Simulation summary

freestanding ZrO₂ membrane with (001) faces and 8 cation layers, derived from the tetragonal P42/nmc polymorph, indexed to lattice parameters 3.6, 3.6 and 5.2 Å, clean slab with relaxed in-plane lattice vectors, areas of the bulk-truncated slab / r2SCAN+rVV10 (remark: not checked against measurements; the film left that phase as it relaxed, and what it became depends on the search) / spacing between cation layers 1 and 2 (counted from the surface, mean of both faces): 2.482 Å / spacing between cation layers 2 and 3 (counted from the surface, mean of both faces): 2.748 Å / spacing between cation layers 3 and 4 (counted from the surface, mean of both faces): 2.467 Å / spacing between cation layers 4 and 5 (counted from the surface, mean of both faces): 2.737 Å
bixbyite In₂O₃, complex of C incorporated on the O sublattice and Ga incorporated on the In sublattice (C_O–Ga_In), charge +2, on the In site with 6 O at 2.13 to 2.23 Å, atom: O with 1 C at 1.28 Å and 2 In at 2.26 to 2.40 Å, 1.3 Å from the defect / HSE06 ΔSCF on r2SCAN geometries (remark: such values missed their lab check; less sure, as charge may have moved towards the hole) / core-level O 1s binding-energy shift (relative to the perfect crystal): 3.11 eV
conversion of [MoO₂(OH)₂(H₂O)] to [MoO₃(OH)]⁻ in water by H⁺ dissociation coupled with H₂O elimination / ωB97M-V/C-PCM//B3LYP-D4 with no outer waters and a literature proton hydration energy (remark: the same calculation in ωB97M-V/SMD missed its lab check) / pKa at 25 °C: -1.4
amorphous InGaZnO₄ cooled from the melt at 270 K/ps, O atom (bonded to 1 In, 1 Ga and 2 Zn; 3.62 Å from the defect) at interstitial H (charge +1; as a hydroxyl; nearest metals Zn at 2.3 Å, In at 2.6 Å, Ga at 2.6 Å, Zn at 2.7 Å and In at 3.0 Å) / LAK on r2SCAN geometries (remark: such values missed their lab check; a learned potential made the glass) / quadrupole coupling C_Q of ¹⁷O: 2.55 MHz
Al atom dissolved interstitially in amorphous ZrO₂, q = +3, mean over supercells / DFT (r2SCAN) (remark: not checked against measurements; a learned potential made the glass; a lower path may be missing) / barrier to migrate 10 Å from its lowest site: 3.67 eV
Mo(cyclo[CCHCHCHCH])CpCl2 adsorbed on Mo(110) / rev-vdW-DF2 (remark: some starts fell apart, so it may be short-lived) / shortest bond from adsorbate Mo to surface Mo: 2.41 Å / shortest bond from adsorbate C to surface Mo: 2.19 Å / shortest bond from adsorbate Cl to surface Mo: 2.55 Å / longest Mo-C bond length within the adsorbate: 2.46 Å / longest C-C bond length within the adsorbate: 1.51 Å / Mo-Cl bond length within the adsorbate: 2.42 Å
rock-salt MgO, complex of Cl incorporated on the O sublattice and a vacant O site (Cl_O–Va_O), in the lowest-energy configuration along its migration path / hybrid DFT (HSE06) (remark: a rival form or path lies close; not checked against measurements) / lowest principal value of the elastic dipole (positive if it expands the crystal) (charge +1, Fermi level at the valence band top): 14.0 eV / middle principal value of the elastic dipole (positive if it expands the crystal) (charge +1, Fermi level at the valence band top): 17.1 eV / highest principal value of the elastic dipole (positive if it expands the crystal) (charge +1, Fermi level at the valence band top): 17.1 eV
the reaction CH3N(CH3)CH2CH2NCH3* → CH3N(CH3)CH2CH2NCH2* + H* on Si-terminated CoSi2(111) / r2SCAN+rVV10//rev-vdW-DF2 (remark: the same calculation in rev-vdW-DF2 missed its lab check) / activation barrier from the adsorbed reactant: 1.34 eV